Compound & Space group & System & Theory & Result & lab value \\
\hline
cubic Ti3NbN4 & Pm-3m, #221 & - & PBE & lowest optical phonon at the zone centre (negative if imaginary) 189.4 cm⁻¹ & - \\
tetragonal VPdGe & P4/nmm, #129 & - & PET-MAD-S 1.6 (machine-learned potential) & lowest optical phonon at the zone centre (negative if imaginary) 88.32 cm⁻¹ & - \\
Fe4Co3 & R3 & - & MEAM (force field) & lowest optical phonon at the zone centre (negative if imaginary) 142.5 cm⁻¹ & - \\
tetragonal WSO6 & P4/mmm, #123 & - & MACE-MPA-0 (machine-learned potential) & lowest optical phonon at the zone centre (negative if imaginary) -665.2 cm⁻¹ & - \\
2H-tungsten diselenide & P6_3/mmc, #194 & ε_biax = +1.5% in the (0001) plane & PBE+D3(BJ) & lowest optical phonon at the zone centre (negative if imaginary) 24.97 cm⁻¹; mean electronic relative permittivity 13.19; long-wavelength refractive index (mean over directions) 3.632 & unstrained WSe2 (P63/mmc): refractive index = 4.5 (at 589 nm, only one index listed) \\
platinum diselenide & - & freestanding sheet, +1% in-plane biaxial strain & PBE & lowest optical phonon at the zone centre (negative if imaginary) 169.0 cm⁻¹ & - \\
wurtzite SiGe & - & +1% axial strain in the [1-100] direction & Tersoff (force field) & lowest optical phonon at the zone centre (negative if imaginary) 124.8 cm⁻¹ & - \\
cubic tungsten trisulphide & Pm-3m, #221 & ε_biax = +2.4% in the (111) plane & GFN1-xTB (tight binding) & lowest optical phonon at the zone centre (negative if imaginary) -81.56 cm⁻¹ & - \\
germanium monoselenide & - & freestanding sheet & PBE & lowest optical phonon at the zone centre (negative if imaginary) 73.74 cm⁻¹ & - \\
2H-copper scandium oxide & P6_3/mmc, #194 & - & PBEsol & lowest optical phonon at the zone centre (negative if imaginary) 51.31 cm⁻¹; mean electronic relative permittivity 6.048; long-wavelength refractive index (mean over directions) 2.459; birefringence (extraordinary less ordinary index) -0.163 & - \\
Ti3VO8 & Cm & - & PET-OMat-S (machine-learned potential) & lowest optical phonon at the zone centre (negative if imaginary) 122.4 cm⁻¹ & - \\
rhombohedral Al2PSb & R3m, #160 & 8 GPa & LDA & lowest optical phonon at the zone centre (negative if imaginary) 50.69 cm⁻¹ & - \\
trigonal Mg2Cu4S3Te3 & P3m1, #156 & - & PET-OMat-S (machine-learned potential) & lowest optical phonon at the zone centre (negative if imaginary) 19.14 cm⁻¹ & - \\
tetragonal Mg3Na2P2S & P4/mmm, #123 & ε_biax = -0.8% in the (001) plane & SevenNet-0 (machine-learned potential) & lowest optical phonon at the zone centre (negative if imaginary) 42.10 cm⁻¹ & - \\
tetragonal La2MnFeO6 & P4/mmm, #123 & - & SevenNet-l3i5 (machine-learned potential) & lowest optical phonon at the zone centre (negative if imaginary) -68.85 cm⁻¹ & - \\
trigonal HgAs2O6 & P-31m, #162 & ε_biax = +2.25% in the (0001) plane & PBE+D4 & lowest optical phonon at the zone centre (negative if imaginary) 94.22 cm⁻¹ & - \\
AuBiCl4 & C2/m & - & optB88-vdW & lowest optical phonon at the zone centre (negative if imaginary) -133.2 cm⁻¹ & - \\
rhombohedral silver hydrogen fluoride & R-3m, #166 & - & r²SCAN & lowest optical phonon at the zone centre (negative if imaginary) 102.1 cm⁻¹; mean electronic relative permittivity 2.299; long-wavelength refractive index (mean over directions) 1.516 & - \\
orthorhombic Fe2CoNi5 & Pmmm, #47 & - & SevenNet-0 (machine-learned potential) & lowest optical phonon at the zone centre (negative if imaginary) 127.0 cm⁻¹ & - \\
monoclinic PdNi7Si8 & Pm, #6 & - & MACE-MPA-0 (machine-learned potential) & lowest optical phonon at the zone centre (negative if imaginary) 106.4 cm⁻¹ & - \\
orthorhombic In3Ga & Cmmm, #65 & 3 GPa & PBEsol & lowest optical phonon at the zone centre (negative if imaginary) 36.85 cm⁻¹ & - \\
Pb3Se2Te & P-3m1 & +0.75% biaxial strain in the (0001) plane & MACE-MPA-0 (machine-learned potential) & lowest optical phonon at the zone centre (negative if imaginary) 29.18 cm⁻¹ & - \\
cubic KZn2 & Fd-3m, #227 & - & PBE & lowest optical phonon at the zone centre (negative if imaginary) 21.68 cm⁻¹ & - \\
orthorhombic Fe2Co3Ni3 & Pmc2_1, #26 & - & EAM (force field) & lowest optical phonon at the zone centre (negative if imaginary) 56.72 cm⁻¹ & - \\
trigonal SnSi5C4Ge2 & P3m1, #156 & - & GFN1-xTB (tight binding) & lowest optical phonon at the zone centre (negative if imaginary) 38.71 cm⁻¹ & - \\
2H delafossite AuAlO2 & - & - & SevenNet-0 (machine-learned potential) & lowest optical phonon at the zone centre (negative if imaginary) 47.54 cm⁻¹ & - \\
tetragonal Pb2HfSnO6 & I4/m, #87 & - & SevenNet-l3i5 (machine-learned potential) & lowest optical phonon at the zone centre (negative if imaginary) -73.74 cm⁻¹ & - \\
RuNi & P4/mmm & - & PBEsol & lowest optical phonon at the zone centre (negative if imaginary) 186.1 cm⁻¹ & - \\
Ge2ZrSiO6 & P4/mmm & - & SevenNet-l3i5 (machine-learned potential) & lowest optical phonon at the zone centre (negative if imaginary) -417.0 cm⁻¹ & - \\
orthorhombic HfZrTi2N4 & Pmmm, #47 & - & PBEsol & lowest optical phonon at the zone centre (negative if imaginary) 129.0 cm⁻¹ & - \\
orthorhombic GeSi3 & Imm2, #44 & ε_biax = +1% in the (010) plane & GFN1-xTB (tight binding) & lowest optical phonon at the zone centre (negative if imaginary) 69.03 cm⁻¹ & - \\
orthorhombic CuNbO3 & Cmcm, #63 & - & MACE-MPA-0 (machine-learned potential) & lowest optical phonon at the zone centre (negative if imaginary) -168.7 cm⁻¹ & - \\